{"compound": "tetragonal SrPdCuAsSb", "space_group": "P4/nmm", "system": "(100) face, 4.5 Å thick", "method": "DFT (PBEsol)", "work function [eV]": 4.07}
{"compound": "trigonal LaAu2ZnAl2", "space_group": "P-3m1", "system": "(11-20) face, 8.8 Å thick", "method": "v2-sregTM", "work function [eV]": 4.01}
{"compound": "tetragonal Mg2RhAu", "space_group": "P4/mmm", "system": "(110) face, 13.7 Å thick", "method": "MS-B86bl", "work function [eV]": 4.25}
{"compound": "tetragonal YZnGa3", "space_group": "I4mm", "system": "(100) face, 8.3 Å thick", "method": "DFT (PBEsol)", "work function [eV]": 4.24}
{"compound": "Ti4Ir3", "system": "(10-10) slab, roughly 13 Å in thickness, outermost Ti sites occupied by Hf", "method": "HSE06 hybrid DFT", "work function [eV]": 3.44}
{"compound": "tetragonal ZrNiSi", "space_group": "P4/nmm", "system": "(001) face, 19.0 Å thick", "method": "DFT-LDA", "work function [eV]": 3.33}
{"compound": "tetragonal Hf4VN4", "space_group": "I4/m", "system": "(110) face, 4.9 Å thick", "method": "r2SCAN+SOC", "work function [eV]": 2.97}
{"compound": "monoclinic ScGeTe3", "space_group": "P2_1/m", "system": "ultrathin sheet, 1 monolayer", "method": "r2SCAN+rVV10", "work function [eV]": 5.46}
{"compound": "tetragonal YSc2Al", "space_group": "P4mm", "system": "(110) face, 11.7 Å thick", "method": "BEEF-vdW", "work function [eV]": 3.33}
{"compound": "rhombohedral Sc4Cu2ZnAl", "space_group": "R-3m", "system": "(11-20) face, 11.6 Å thick", "method": "DFT (PBEsol)", "work function [eV]": 3.84}
{"compound": "rhombohedral Pt2Sn3", "space_group": "R-3c", "system": "(10-11) face, 8.3 Å thick", "method": "DFT (PBEsol)", "work function [eV]": 4.43}
{"compound": "tetragonal Pd5Zn4Al", "space_group": "P4/mmm", "system": "(110) face, 8.8 Å thick", "method": "r2SCAN+SOC", "work function [eV]": 4.75}
{"compound": "rhombohedral Au2CuZn4", "space_group": "R-3m", "system": "(0001) face, 6.8 Å thick", "method": "r2SCAN+SOC", "work function [eV]": 4.05}
{"compound": "Sc2PtSn", "system": "(110) film, about 9 Å thick (on the ordered crystal's own axes), with Y for the outermost Sc", "method": "MS-B86bl", "work function [eV]": 3.13}
{"compound": "orthorhombic LaPTe", "space_group": "Pnma", "system": "(010) face, 10.1 Å thick", "method": "r2SCAN meta-GGA", "work function [eV]": 4.04}
{"compound": "YTi2Ga2", "space_group": "I4/mmm", "system": "(100) surface, 4.0 Å film", "method": "r2SCAN meta-GGA", "work function [eV]": 3.79}
{"compound": "hexagonal Y2ScGa6", "space_group": "P6/mmm", "system": "(10-10) face, 12.7 Å thick", "method": "HSE06 hybrid DFT", "work function [eV]": 4.16}
{"compound": "hexagonal Ti4GaC2S", "space_group": "P-6m2", "system": "(11-20) face, 6.2 Å thick", "method": "DFT-LDA", "work function [eV]": 3.56}
{"compound": "zircon-type praseodymium chromate(V)", "system": "(110) face, 5.1 Å thick", "method": "DFT (PBEsol)", "work function [eV]": 4.62}
{"compound": "tetragonal CaCuSn", "space_group": "P4/nmm", "system": "(100) face, 11.1 Å thick", "method": "r2SCAN+D3(BJ)-ATM", "work function [eV]": 3.58}
{"compound": "rhombohedral PtAg2Cu4", "space_group": "R3m", "system": "(11-20) face, 6.8 Å thick", "method": "DFT (PBEsol)", "work function [eV]": 4.51}
{"compound": "tetragonal TaRh2Ga", "space_group": "P4/mmm", "system": "(110) face, 6.1 Å thick", "method": "r2SCAN meta-GGA", "work function [eV]": 4.52}
{"compound": "orthorhombic NbPdSi", "space_group": "Pnma", "system": "(110) face, 9.7 Å thick", "method": "TM", "work function [eV]": 4.21}
{"compound": "tetragonal LaNi2Si2", "space_group": "P4/nmm", "system": "(100) face, 4.0 Å thick", "method": "HSE06 hybrid DFT", "work function [eV]": 3.59}
{"compound": "tetragonal TaPt2", "space_group": "I4/mmm", "system": "(110) face, 4.8 Å thick", "method": "AM05", "work function [eV]": 4.52}
{"compound": "La2AlSi", "system": "(110) slab, ~10 Å thick, indexed on the ordered crystal's axes, outermost La replaced by Y", "method": "r2SCAN meta-GGA", "work function [eV]": 3.04}
{"compound": "V2GeO6", "space_group": "C2/m", "system": "(100) surface, 6.9 Å film", "method": "r2SCAN meta-GGA", "work function [eV]": 6.03}
{"compound": "cubic RuCuZn2", "space_group": "Fm-3m", "system": "(110) face, 8.3 Å thick", "method": "rVV10", "work function [eV]": 4.83}
{"compound": "Y2PtGa2", "space_group": "C2/m", "system": "(010) surface, 4.3 Å film", "method": "DFT (PBEsol)", "work function [eV]": 3.65}
{"compound": "tetragonal Zr2TiGa2", "space_group": "P4/mbm", "system": "(100) face, 10.5 Å thick", "method": "HSE06 hybrid DFT", "work function [eV]": 3.79}
{"compound": "orthorhombic ScPdP", "space_group": "Pnma", "system": "(001) face, 11.2 Å thick", "method": "r2SCAN meta-GGA", "work function [eV]": 3.07}
{"compound": "Co3Zn", "space_group": "P-6m2", "system": "(11-20) surface, 3.8 Å film", "method": "HSE12s", "remark": "doubtful: the cells may be in different spin or electronic states, so their differences needn't come from the stated change", "work function [eV]": 4.14}